First-principles data

Compound; System; Method; Remark; Result
pristine W(110); "surface W atom (bonded to 10 W, and to C and W of the adsorbate; 0.2 Å above the adsorbate-free surface's top heavy atom; one of 3 alike) beside reacted W(CO)6 (split into C5O5W (on W) and CO (on W)), 0.88 nm⁻² coverage"; RPBE ΔSCF on r2SCAN+rVV10 geometries; "its lab check passed, but had no case like this; other products may be lower"; "W 4f7/2 core-level binding energy (CLBE, Fermi-level reference, aligned to one measured peak) 31.32 eV; W 4f7/2 chemical shift referenced to the substrate's own W 4f7/2 line -0.07 eV"
amorphous Al2O3 with 7.2 OH per nm²; "W atom (in C12H31N4W; bonded to 4 N, and to O of the surface) of reacted W(NtBu)2(NMe2)2 (turned into C12H31N4W (with H from the slab, on O)), coverage 0.45 per nm²"; r2SCAN ΔSCF on r2SCAN+rVV10 geometries; "its lab check passed, but had no case like this; one small patch, and a learned potential made the glass; the surface is metastable, as it has a lower form; its calibration, in a metal, may not carry over; other products may be lower; less sure for a transition metal in a compound"; W 4f7/2 binding energy (referenced to the vacuum level of the adsorbate-free surface, calibrated to one measured line) 38.80 eV
W(110)/m-HfO2(010)/W(110) stack with 5.6 extra O atoms per nm²; "W atom (bonded to 2 O at 2.13 to 2.17 Å and 8 W at 2.63 to 3.25 Å; in the electrode's outer plane) in a stack"; PBEsol ΔSCF on r2SCAN geometries; "atoms' shifts narrowly missed their lab check; one small model of the interface"; "W 4f7/2 core-electron binding energy (CEBE) from the Fermi level, with one-line calibration to experiment 31.58 eV; XPS binding-energy shift of W 4f referenced to the average line in the electrode's interior 0.44 eV; W 4f core-level shift in the initial-state approximation, referenced to the mean line inside the electrode 0.62 eV; W 4f ΔBE (screening contribution, vs. electrode-interior average) -0.18 eV"